{"formula": "tetragonal Ni4PtFe4Mn", "sg": "No. 99", "xc": "BEEF-vdW", "total magnetic moment per atom [μ_B/atom]": 1.54}
{"formula": "rhombohedral CoMgLi2F6", "sg": "No. 146", "xc": "PBEsol", "total magnetic moment per atom [μ_B/atom]": 0.30}
{"formula": "rhombohedral Ni3Pt2Co2", "sg": "No. 166", "xc": "r²SCAN", "total magnetic moment per atom [μ_B/atom]": 0.98}
{"formula": "(110) tetragonal Pt2Co surface", "sg": "No. 141", "case": "5.4 Å film", "xc": "PBEsol", "total magnetic moment per atom [μ_B/atom]": 0.94}
{"formula": "(100) tetragonal VTiO4 surface", "sg": "No. 109", "case": "9.7 Å film", "xc": "HISS", "total magnetic moment per atom [μ_B/atom]": 0.17}
{"formula": "(100) tetragonal Mn2PrGe2 surface", "sg": "No. 139", "case": "3.9 Å film", "xc": "r²SCAN", "total magnetic moment per atom [μ_B/atom]": 2.20}
{"formula": "tetragonal Ru4CuNiCoPt", "sg": "No. 107", "xc": "PBEsol", "total magnetic moment per atom [μ_B/atom]": 0.20}
{"formula": "Fe2CoNi2", "sg": "R-3m", "xc": "BEEF-vdW", "total magnetic moment per atom [μ_B/atom]": 1.61}
{"formula": "orthorhombic RuFe2Sc3Si3", "sg": "No. 38", "xc": "r2SCAN+SOC", "total magnetic moment per atom [μ_B/atom]": 0.15}
{"formula": "Pt2Ti", "case": "(010) surface slab, about 8 Å thick, with Pd for the outermost Pt", "xc": "HSE06", "total magnetic moment per atom [μ_B/atom]": 0.10}
{"formula": "cubic CrCs2F6", "sg": "No. 225", "xc": "BLYP", "total magnetic moment per atom [μ_B/atom]": 0.22}
{"formula": "monoclinic Cu3Co", "sg": "No. 12", "xc": "r²SCAN", "total magnetic moment per atom [μ_B/atom]": 0.47}
{"formula": "NiCr2S4", "sg": "C2/m", "case": "(001) surface, 10.3 Å film", "xc": "PBEsol", "total magnetic moment per atom [μ_B/atom]": 0.47}
{"formula": "(100) monoclinic Cu3Ni7 surface", "sg": "No. 12", "case": "12.3 Å film", "xc": "LDA", "total magnetic moment per atom [μ_B/atom]": 0.34}
{"formula": "PdNi4", "sg": "C2/m", "case": "(100) surface, 10.8 Å film", "xc": "PBEsol+SOC", "total magnetic moment per atom [μ_B/atom]": 0.60}
{"formula": "(100) tetragonal PdRhFe surface", "sg": "No. 129", "case": "4.0 Å film", "xc": "HSE06", "total magnetic moment per atom [μ_B/atom]": 1.62}
{"formula": "MgSnCoF6", "sg": "P312", "case": "(11-20) surface, 8.0 Å film", "xc": "HISS", "total magnetic moment per atom [μ_B/atom]": 0.33}
{"formula": "trigonal U2AsN2", "sg": "No. 164", "xc": "TM", "total magnetic moment per atom [μ_B/atom]": 0.58}
{"formula": "RuCo2GeSi2", "sg": "P4mm", "case": "(110) surface, 6.1 Å film", "xc": "HISS", "total magnetic moment per atom [μ_B/atom]": 0.38}
{"formula": "Ir3Co", "sg": "Imm2", "case": "(100) surface, 4.0 Å film", "xc": "vdW-DF-C09", "total magnetic moment per atom [μ_B/atom]": 0.58}
{"formula": "(111) cubic Rh3Cr surface", "sg": "No. 221", "case": "4.3 Å film", "xc": "r²SCAN", "remark": "doubtful", "total magnetic moment per atom [μ_B/atom]": 0.34}
{"formula": "Mg4VO5", "sg": "I4/m", "xc": "r²SCAN", "remark": "not the ground state", "total magnetic moment per atom [μ_B/atom]": 0.30}
{"formula": "Fe2Si", "sg": "P-3m1", "case": "(11-20) surface, 7.8 Å film", "xc": "r²SCAN", "total magnetic moment per atom [μ_B/atom]": 1.33}
{"formula": "(001) tetragonal Cu8Co surface", "sg": "No. 139", "case": "3.6 Å film", "xc": "r2SCAN+rVV10", "total magnetic moment per atom [μ_B/atom]": 0.23}